We ran rev-vdW-DF2 on α-Sn (Fd-3m) (remark: doubtful) and found that its density of states within about 0.4 eV of the Fermi level is 0.091 states/eV per atom.
We ran DFT (PBE) on a neutral Al vacancy defect (next to 10 Al and 2 Ni) in NiAl$_{3}$ (Cmmm) (32-atom host supercell) and found that its density of states within about 0.4 eV of the Fermi level is 0.448 states/eV per atom.